Simulation summary

nitrogen-doped 4H-SiC (P6_3mc) containing 1.3×10²¹ cm⁻³ of substitutional N_C (2.78% of that sublattice), periodically repeated neutral dopants, h site coordinated by 4 Si, r2SCAN lattice constants of the pristine host, site symmetry 3m, no SOC by r2SCAN meta-GGA (remark: the same calculation in HSE06 missed its lab check; another form is close in energy, and other methods may prefer it) -> calculated change in the band gap on doping (between the host-like band edges) 0.017 eV